Computed values

Calculations on the point defect Cu_Hf in monoclinic ordered Hf₀.₅Zr₀.₅O₂ in Pc (polar orthorhombic phase, Hf and Zr in alternate (001) planes, charge -1, spin 1, about C1 symmetry, nucleus: Zr with 7 O at 2.04 to 2.28 Å, 3.5 Å from the atom with the most spin) with PBEsol on HSE06 geometries (remark: hardly checked against measurements for such a metal; the isotropic part is numerically unsure by about 3 MHz; the isotropic part lacks core polarization) yield a ⁹¹Zr Fermi contact term A_iso of -4.21 MHz.
Calculations on the point defect Sb_Zr in baddeleyite (zirconia) (charge 0, spin 1/2, about C1 symmetry, nucleus: Zr with 7 O at 2.05 to 2.28 Å, 3.89 Å from the atom with the most spin) with r²SCAN on HSE06 geometries (remark: this charge is never the stable one; the isotropic part is numerically unsure by about 3 MHz; the isotropic part lacks core polarization; in a test radical the isotropic part was over 25% off the all-electron value) yield a ⁹¹Zr Fermi contact term A_iso of -4.83 MHz.
With PBEsol on HSE06 geometries, we obtain for a vacancy of O in ZrSiO4 in I41/amd (charge -1, spin 1/2, about Cs symmetry, nucleus: Zr with 7 O at 2.11 to 2.29 Å, 3.56 Å from the atom with the most spin) (remark: hardly checked against measurements for such a metal; much of the isotropic part may be the PAW potential's error; the isotropic part is numerically unsure by about 3 MHz; the orbital term is left out, and may be large; the isotropic part lacks core polarization) a ⁹¹Zr Fermi contact term A_iso of 12.5 MHz.